WMnPd14 (P4/mmm), neutral W-on-Pd antisite (site 4 of 5), 32-atom cell, from the pure elements; r2SCAN; E_f 0.37 eV
trigonal YF3 (P-3c1), neutral Li(i) center, F-rich case, periodic cell with 24 atoms; rSCAN (remark: doubtful: it includes the strain energy of another functional's geometry); E_f 2.44 eV
tetragonal Sc2MnPt9 (P4/mmm), neutral V(Pt) center (site 4 of 4), pure-element reservoirs, 24-atom supercell; PET-OMat-S (machine-learned potential); E_f 1.58 eV
monoclinic Zn5S3Te2 (Cm), neutral Te(S) center (site 1 of 3), pure-element reservoirs, 30-atom supercell; GAM (remark: doubtful: it includes the strain energy of another functional's geometry); E_f 1.10 eV